Computed values

* Y2AlSi2 (Immm), (100) surface, 6.1 Å film: DFT (LDA) (remark: doubtful) density of states within about 0.2 eV of the Fermi level 0.715 states/eV per atom